Calculated properties

## Sc2Ti2O7 (C2/m, #12)
r2SCAN meta-GGA results
ion-clamped dielectric constant (r²SCAN): 4.28

## MgB4O7 (P6122, #178)
r2SCAN meta-GGA results
magnetic moment per atom: 0.00 μB/atom

## NbCo2As3 (Pnma, #62)
r²SCAN+rVV10 results
volume per atom: 14.7 Å³/atom

## FeRu2B (P63/mmc, #194)
r2SCAN meta-GGA results
maximum local magnetic moment: 3.08 μ_B
spontaneous magnetization: 0.00 T
absolute spin polarisation at the Fermi level: 0.00 %
energy gain of the FM state over the most stable alternative spin configuration: -85 meV per magnetic atom